Computed values

- BaSrNi2Si2 (P4mm): HSE06 hybrid DFT density of states within about 0.2 eV of the Fermi level 0.513 states/eV per atom, shear modulus (Hill average) 16.92 GPa, Young's modulus (Hill average) 42.62 GPa, elastic constant C11 81.16 GPa, elastic constant C12 8.36 GPa, elastic constant C13 18.56 GPa
- Ti4MoIr3 (P4/mmm): vdW-DF-C09 density of states within about 0.2 eV of the Fermi level 0.859 states/eV per atom
- Li2AuIn (F-43m): GGA-PBEsol density of states within about 0.2 eV of the Fermi level 0.303 states/eV per atom, mean Fermi velocity 10.62 10⁵ m/s, Drude plasma energy (mean over directions) 7.466 eV, resistivity times mean free path, ρλ (mean over directions) 9.716 10⁻¹⁶ Ω m²
- GaAl5 (P-3m1): GGA-PBEsol density of states within about 0.2 eV of the Fermi level 0.390 states/eV per atom, Drude plasma energy (mean over directions) 11.54 eV, Drude plasma energy (in the basal plane) 11.41 eV, Drude plasma energy (along c) 11.80 eV, resistivity times mean free path, ρλ (mean over directions) 5.462 10⁻¹⁶ Ω m², resistivity times mean free path, ρλ (in the basal plane) 5.523 10⁻¹⁶ Ω m²
- RuNiCuAl3 (P4mm): HSEsol density of states within about 0.2 eV of the Fermi level 0.268 states/eV per atom
- LaSc3S4 (Pm-3m), +0.75% biaxial strain in the (001) plane: SCAN+rVV10 density of states within about 0.2 eV of the Fermi level 0.565 states/eV per atom, energy relative to the unstrained cell 1.328 meV/atom, mean in-plane stress, positive in tension 1.745 GPa
- CuPbBi (F-43m), at 3 GPa: HISS density of states within about 0.2 eV of the Fermi level 0.147 states/eV per atom
- Ag4Pd4Ge (I4/mmm): HSE12s density of states within about 0.2 eV of the Fermi level 0.322 states/eV per atom
- Mg3Au2Cu (Cmmm), on the lattice of Mg3Ir2Cu: mBEEF density of states within about 0.2 eV of the Fermi level 0.247 states/eV per atom
- Y6InBiO2 (Fm-3m), +1% uniaxial strain along [110], other dimensions held: SCAN density of states within about 0.2 eV of the Fermi level 0.905 states/eV per atom
- MoPdNi2Ge2 (P4mm), -1% uniaxial strain along [001]: AM05 density of states within about 0.2 eV of the Fermi level 0.850 states/eV per atom
- ZrVSe2Te2 (P2/m), on the lattice of ZrHfSe2Te2: HSE06 hybrid DFT density of states within about 0.2 eV of the Fermi level 0.328 states/eV per atom, spin polarisation near the Fermi level 44.08 %, largest spin moment on one atom 1.905 μB